Simulation summary

At the GGA-PBE level, neodymium iron silicide (NdFeSi) [P4/nmm] ((001) biaxial strain, ε = -4.5%) (remark: doubtful) shows an electronic density of states near the Fermi level (within about 0.2 eV) of 1.960 states/eV per atom, a spin polarisation of the electronic states near the Fermi level of 61.19 %, a max. atomic spin moment ms of 3.043 μ_B, a strain energy of 44.98 meV per atom and a direction-averaged in-plane stress σip (positive for tension) of -7.132 GPa.

According to HSE06, sodium lanthanum iron oxide (NaLa2FeO6) [R-3] ((11-20) biaxial strain, ε = +2%) has a magnetization M of 0.3 μB per atom.

At the PBE+U level, Cu2Mn2OF6 [Fd-3m] shows a unit-cell parameter a of 10.33 angstrom.

At the r²SCAN level, MgF2 [Pa-3] (at 5 GPa) (remark: doubtful) shows a reciprocal of the direction-averaged inverse hole effective mass of 2.951 m₀.

At the revPBE+D3(BJ) level, CuPt-ordered InGaP2 [R3m] (uniaxial [0001] strain of +1.5%) shows an atomic volume of 23 Å^3/atom.

According to GGA-PBE, intermetallic BaMnZn2 [P4/mmm] (AFM stacking of FM (100) layers) has an electronic density of states near the Fermi level (within about 0.4 eV) of 0.753 states/eV per atom, a max. atomic spin moment ms of 3.581 μ_B and a total energy relative to the ferromagnetically initialized calculation of 35.25 meV per Mn atom.

At the GGA-PBE level, SnGeN2 [R-3m] shows a min. optical phonon freq. at Γ (imag. as negative) of -160.3 1/cm.

At the PET-OMAD-S (machine-learned potential) level, gallium indium nitride (GaInN2) [P4/nmm] shows a C44 of 74.45 GPa, a Poisson's ratio (Voigt–Reuss–Hill average) of 0.291, a longitudinal sound velocity vl (polycrystalline) of 6.102 km s⁻¹, a transverse wave speed cT in a polycrystalline solid of 3.310 km s⁻¹ and a Debye temperature from elastic constants of 492.2 K.